Calculated properties

According to HSE06, C on Si's site next to interstitial Cr in diamond cubic Si (Fd-3m) (charge 0, spin 2, about Cs symmetry, nucleus: Cr with 1 C at 2.08 Å and 8 Si at 2.39 to 2.95 Å, part of the defect and with the most spin) has a Voronoi atomic spin population ρ of 3.698 electrons, a site-projected net spin of s character (PAW sphere) of 0.041 electrons, a p contribution to the site's PAW-sphere spin magnetisation of 0.032 electrons and an integrated d spin density inside the atomic PAW sphere of 3.446 electrons.